DFT results

| compound | symmetry | system | theory | remark | result | lab value |
|---|---|---|---|---|---|---|
| GeB2Te | I-42d | - | r2SCAN | - | bulk modulus B$_{0}$ 106 GPa | - |
| dibismuth tritelluride | R-3m | - | HSE06 with spin-orbit coupling where it matters, over all directions | - | m$_{e}$* 0.12 m0 | electron mass = 0.58 m_e (tetradymite, density-of-states) |
| CdIn$_{2}$Mg | F-43m | - | r²SCAN+rVV10 | - | transport spin polarisation P$_{t}$ (negative for minority spin) 0.00 %; rms group velocity of electrons at the Fermi energy 13.88 10⁵ m/s; lowest intraband plasma frequency over all polarization directions 9.08 eV; ρ$_{0λ}$ 8.9 10⁻¹⁶ Ω m²; ρλ along the best axis 8.9 10⁻¹⁶ Ω m²; ρλ along the worst axis 8.9 10⁻¹⁶ Ω m² | - |
| Os$_{3}$ScTi$_{2}$ | P4/mmm | - | PBEsol | - | formation energy from the elements -0.58 eV per atom | - |
| TiSiO4 | Cmmm | - | HSE06 | - | formation energy from the elements -2.90 eV per atom | - |
| LiS$_{4}$Ti$_{3}$ | P-3m1 | - | r2SCAN | - | mass density 3.74 g/cm^3; energy above the lowest-energy combination of other phases 40 meV/atom; atomisation energy per atom 5.02 eV per atom; electronic density of states at the Fermi level N(E$_{F}$) 0.56 per eV per atom | - |
| CsTaW2N6 | I41/a | (100) surface | r2SCAN | perhaps lowered by a distortion | surface formation energy 0.85 J/m2 | - |
| Au$_{3}$Bi$_{4}$Lu$_{3}$ | I-43d | - | r²SCAN+rVV10 | - | V/N 24.6 A^3/atom | - |
| B$_{2}$HfO$_{5}$ | Pmn2$_{1}$ | - | r2SCAN | - | V/N 9.2 A^3/atom | - |
| zinc tungsten oxide | P-1 | - | r²SCAN+U | - | formation energy from the elements -2.06 eV per atom | ZnWO4 (P2/c): formation enthalpy = -1235 kJ/mol (298 K) |
| K$_{2}$PdTe | Cmcm | - | r²SCAN+rVV10 | - | bulk modulus B$_{0}$ 25 GPa | - |
| Ag$_{3}$In$_{4}$LiTe$_{8}$ | P-4 | - | r2SCAN | - | calculated energy band gap 0.88 eV | - |
| Bi$_{4}$Hf$_{3}$LuNiRh$_{3}$ | R3m | - | r²SCAN+rVV10 | - | mass density 12.41 g/cm^3; energy above the lowest-energy combination of other phases 15 meV/atom; atomisation energy per atom 5.48 eV per atom | - |
| oxygen difluoride | Imm2 | - | r²SCAN+rVV10 | - | calculated energy band gap 2.85 eV | - |
| aluminium nitride | - | - | r²SCAN+rVV10 | - | formation energy from the elements -1.68 eV per atom | formation enthalpy = -318 kJ/mol (hexagonal, 298.15 K) |
| NaLaCo4P4 | P4/mmm | - | r2SCAN | - | mass density 5.91 g/cm^3; energy above the lowest-energy combination of other phases 8 meV/atom; atomisation energy per atom 4.51 eV per atom; electronic density of states at the Fermi level N(E$_{F}$) 0.52 per eV per atom | - |
| InLiSi | F-43m | - | r²SCAN with the gap of HSE06, with independent particles | - | extinction coefficient k of the film at 365 nm 2.97; Re(ñ) of the film at 365 nm 4.48 | - |
| tungsten monocarbide | Fm-3m | - | PBEsol | - | magnetic moment per atom 0.00 μB/atom | - |
| aluminium diboride | P6/mmm | - | linear response in PBEsol | - | total EPC strength 0.43 | - |
| Ba3Zn2Ge4 | P-62m | - | r2SCAN | - | V/N 27.5 A^3/atom | - |
| AuS$_{2}$Y | R-3m | carriers: holes | a thermal average over PBEsol's bands (fitted to HSE06's, with spin-orbit coupling) | - | HSE06 hole conductivity mass m*$_{cond}$ 0.535 m0 | - |
| MgSe$_{2}$Zn | P-4m2 | temperature: 300 | Boltzmann equation in PET-MAD, on a structure that the potential relaxed and DFT didn't | - | MLIP-BTE ⟨κ$_{lat}$⟩ at room temperature 17.23 W/m-K; highest principal lattice thermal conductivity at room temperature from the Peierls–Boltzmann equation with a machine-learned force field 17.95 W/m-K; LTC in the most thermally resistive direction at room temperature from the phonon Boltzmann equation with MLIP force constants 15.79 W/m-K; κ$_{ph}$ anisotropy ratio (max/min, 300 K, MLFF + BTE) 1.14; directionally averaged lattice thermal conductivity κ$_{L}$ of the isotopically pure crystal at room temperature from the phonon BTE with an ML potential 18.51 W/m-K; mode-averaged relative phonon linewidth ⟨Γ/ω⟩ (MLFF + BTE, 300 K) 0.66 % | - |
| LiCaPdAgSb2 | R3m | - | r²SCAN+rVV10 | - | transparency bandwidth above the lowest plasmon energy 0.00 eV; bandwidth of hyperbolic dispersion 0.00 eV; C*$_{ab}$ 43; CIELAB lightness 43; a* (redness/greenness) 33; CIELAB b* -26 | - |
| W15O42(PO4)2 | R-3 | - | r2SCAN | - | magnetic moment per atom 0.00 μB/atom | - |